P_S in sphalerite (ZnS) (charge -1, Td symmetry) was studied in HSE06 at r²SCAN's lattice, where its average distance between the defect P and its 4 neighbouring Zn atoms in a supercell of 64 lattice sites sampled at a single k-point equals 2.268 Å.